CoFe3Ni3(11-20) surface (space group R3m), 3.7 Å thin film by PBEsol+DMFT → maximum long-time d-shell magnetic moment in the paramagnetic phase 2.692 μ_B, highest instantaneous on-site magnetic moment of the d electrons 2.864 μ_B
In3GaTe4 (space group R-3m) by DFT-r2SCAN → enthalpy of formation -0.3 eV/atom
NbIr (space group Pmma), Fe substituting for Nb (site 2 of 2), 1 in 12 by DFT-HSE06 (remark: doubtful) → total magnetic moment per cell 2.475 μ_B
Hg7Se3Te4 (space group Cm), V_Hg^{0} (site 4 of 7), calculated in a cell of 42 atoms by DFT-r2SCAN → mean radial displacement of the defect's first coordination shell (positive outward) -0.308 Å, max. displacement of host atoms 0.319 Å